Simulation summary

Crystal & Symmetry & Method & Remark & Formation energy from the elements [eV atom⁻¹] \\
\hline
tetragonal BaCoPdAs2 & No. 119 & MACE-MPA-0 (machine-learned potential) & not the ground state & -0.62 \\
monoclinic H2CdGeO4 & No. 6 & PBE & doubtful: it includes the strain energy of another functional's geometry & -1.21 \\